Computed values

At the r²SCAN+rVV10 level, the reaction O-[C3H9Si]* + MoF6 → O-MoF5* + [C3H9Si]F at a full inhibitor layer of (dimethylamino)trimethylsilane (bound by SiMe3(NMe2) + H* → SiC3H9* + C2H7N; 2.7 per nm²), less one molecule per cell, on amorphous Al$_2$O$_3$ with 7.2×10¹⁴ OH/cm² (1.11 nm² surface unit cell) (remark: an unconfirmed saddle; one patch of a glass that a learned potential made; the slab has a lower form) shows an atoms-in-molecules (AIM) charge of the reacting O atom at the transition state of -1.35 e, an atoms-in-molecules (AIM) charge of the reacting Si atom at the transition state of 3.00 e, an atoms-in-molecules (AIM) charge of the reacting Mo atom at the transition state of 3.15 e and an atoms-in-molecules (AIM) charge of the reacting F atom at the transition state of -0.71 e.